Calculated properties

compound  space group  case  method  remark  result
CoZr2Sc  Pnma  -  r2SCAN  -  theoretical band gap Eg 0.00 eV
Sn4Y18Rb3Se17  P1  -  r2SCAN  -  formation energy -1.82 eV/atom
trirutile VTa2O6  -  -  HSE06  -  magnetic moment 0.00 μB/atom
La9O20  Cm  -  r2SCAN  -  theoretical Eg^dir 0.30 eV
WAl2O6  P-31m  -  r²SCAN+U  -  atomic volume 9.3 A^3/atom
Sn8NiCa4P8  R-3m  -  r2SCAN  -  theoretical band gap Eg 0.00 eV
(20-1)-oriented TlPO3 surface  P2_1/c  -  r2SCAN  perhaps lowered by a distortion  surface energy per unit area 0.26 J/m^2
(112)-oriented W3TaB4 surface  Pmm2  -  r2SCAN  -  surface energy per unit area 2.95 J/m^2
luzonite (Cu3AsS4)  -  Ni incorporated on the Cu sublattice  r²SCAN, against HSE06's band edges  -  donor energy level below the bottom of the conduction band 0.22 eV; deepest defect energy level (above the VBM or below the CBM, whichever is closer) 0.22 eV; classical capture barrier 0.54 eV; photon energy at the acceptor emission maximum 0.42 eV
Na3LiMo6Se8  P-1  -  HSE06  -  theoretical band gap Eg 1.78 eV
(010)-oriented Ga2PdEr surface  Cmcm  -  r2SCAN  on (010), nearest to Er and Ga  r2SCAN dissociative adsorption energy of CH4 (adjacent fragments) 0.53 eV
(331)-oriented AlCoMnTa surface  F-43m  nonmagnetic calculation  r2SCAN  may be polar  surface energy per unit area 3.33 J/m^2
Pt2As3  R-3c  -  r2SCAN  -  formation energy -0.32 eV/atom
(001)-oriented BiAsSe surface  Pnma  -  r²SCAN+rVV10  -  surface energy per unit area 0.56 J/m^2
HfLaN2  R-3m  -  PBEsol  -  atomic volume 14.1 A^3/atom
BiMg2K2Sb  P4mm  -  the study of doping limits (r²SCAN, against HSE06's band edges)  -  p-type Fermi-level pinning energy above the valence-band maximum -0.56 eV; n-type Fermi-level pinning position below the conduction band edge -0.36 eV